With r²SCAN+D3(BJ), we obtain for Ag2SiTeSe2 (Imm2) an average volume per atom of 26 Å³/atom.

Calculations on the (001) facet of monoclinic In3Se2S2 (C2/m) (19.9 Å thick layer) with GGA-PBEsol yield a calculated band gap of 0.0 eV.

With r²SCAN, we obtain for the (001) facet of monoclinic Ti2VC2 (C2/m) (11.0 Å thick layer) an average nearest-neighbour interatomic distance of 1.975 Å, a height difference between the highest and lowest nuclei in the film of 9.742 Å and a closest atom–atom distance of 1.806 Å.

Calculations on the (10-10) facet of trigonal Cs2SrMnBr6 (P-3m1) (20.0 Å thick layer) with GGA-PBEsol yield an ionization energy of 4.7 eV.

Calculations on a thin film exposing the (100) face of BaAg3In (thickness ~8 Å, Cu replacing the outermost Ag atoms) with r²SCAN yield a calculated band gap of 0.0 eV.

With r²SCAN, we obtain for monoclinic Cu2CoIrS4 (Pm) a bulk modulus K of 111 GPa.

Calculations on Lu substituting for Er in Rb2NaErF6 (Fm-3m) (1 in 4) with GGA-PBEsol yield a calculated largest eigenvalue gap in the neighborhood of the Fermi level of 0.421 eV and a calculated electronic gap between occupied and empty levels of 0.421 eV.

With SOGGA, we obtain for the neutral point defect V(S) (site 5 of 8) in a sheet of HfNbSn2S8 (supercell size: 36 atoms) a density of states N(E) averaged over approximately EF ± 0.4 eV of 0.267 states/eV per atom.

Calculations on the (010) surface of Ti5Sb (Cmmm) (6.5 Å film) with r²SCAN yield an average nearest-neighbour interatomic distance of 2.838 Å, a height difference between the highest and lowest nuclei in the film of 4.083 Å and a closest atom–atom distance of 2.838 Å.

Calculations on tetragonal Cs2CuAuCl2Br4 (I4/mmm) with r²SCAN+D3(BJ)+SOC yield a calculated lowest direct bandgap of 0.556 eV.

Calculations on the (110) facet of tetragonal VN (vanadium nitride) (I4_1md) (7.5 Å thick layer) with HISS yield an ionization energy of 3.6 eV.

Calculations on a neutral Ag-on-Cu antisite (site 2 of 2) in AgCu2BiF8 (I-4) (24-atom cell) with MS1 (remark: doubtful: the run may have ended in a false, metastable or unconverged electronic or spin state) yield a net spin magnetisation per cell of 2.017 μB and a max. atomic spin moment ms of 0.771 μB.

With r²SCAN0, we obtain for monoclinic NaInGe2O6 (C2/c) a calculated largest eigenvalue gap in the neighborhood of the Fermi level of 5.764 eV and a calculated electronic gap between occupied and empty levels of 5.764 eV.

With r²SCAN, we obtain for Ga substituting for Zn in W2Ir3Zn (P4/mmm) (1 in 4) a density of states N(E) averaged over approximately EF ± 0.4 eV of 0.394 states/eV per atom.

Calculations on the neutral point defect Mn(Li) (site 1 of 2) in monoclinic Li2MnZrSe4 (P2/m) (supercell size: 32 atoms) with HSE (remark: not the ground state) yield a net spin magnetisation per cell of 24.03 μB and a max. atomic spin moment ms of 4.609 μB.

With HSE, we obtain for monoclinic Mg2Zn5O7 (Cm) a unit-cell parameter a of 14.02 Å, a b-axis length of 3.237 Å and a cell length c of 7.904 Å.

Calculations on HfNiAl5 (P4/mmm) with PET-OMat-S (machine-learned potential) yield an average volume per atom of 16 Å³/atom.

With r²SCAN, we obtain for the (10-10) surface of Sc4PtNi2Au (R-3m) (6.6 Å film) a work function Φ of 3.4 eV.

With r²SCAN+SOC, we obtain for the (110) facet of tetragonal In2GeSTe2 (I4mm) (8.9 Å thick layer) (remark: doubtful: it includes the strain energy of another functional's geometry) a γ_surf of 0.2 J/m².

With HSE, we obtain for hexagonal Sr3PdAl3Ge2 (P-62m) an average volume per atom of 23 Å³/atom.

With GGA-PBEsol, we obtain for the (11-20) surface of KNaCd2Sb2 (P-3m1) (4.8 Å film) a conduction band minimum below the vacuum level of 2.9 eV.

Calculations on tetragonal CaPd4P2 (P4_2/mnm) with GGA-PBEsol (remark: without LO-TO splitting) yield a maximum zone-center phonon frequency (no LO-TO splitting) of 326 cm-1.

Calculations on YAg7Al5 (C2) with optB88-vdW yield a density of states N(E) averaged over approximately EF ± 0.4 eV of 0.297 states/eV per atom.

With HSE, we obtain for the neutral point defect V(Zr) in rhombohedral Zr2ZnGa3 (R-3m) (24-atom simulation cell, with respect to the elemental phases) (remark: doubtful: it includes the strain energy of another functional's geometry) a formation energy E_f of 2.3 eV.